A surface Zn atom (bonded to 4 O, and to O of the adsorbate; 2.5 Å below the adsorbate-free surface's top heavy atom) beside reacted CO2 (turned into CHO3 (with OH from the slab, on In and Zn)) on a-InGaZnO4 functionalized with OH at 6.9 groups/nm² (areal coverage of 0.86 per square nanometer) was studied in r²SCAN+rVV10 (remark: one small patch, and a learned potential made the glass; the surface is metastable, as it has a lower form; other products may be lower), where its shortest bond length Zn-O equals 1.90 Å, its longest bond length Zn-O equals 2.07 Å and its bond length Zn-O (to the adsorbate) equals 2.21 Å.